Calculated properties

[RPBE//rev-vdW-DF2] VSi2 [P6222], (11-21) surface, outer planes as cut: VSi2/Si/VSi/VSi2 at depths of 0.0/0.3/0.4/1.8 Å (remark: not checked against measurements): E_surf = 2.3 J/m2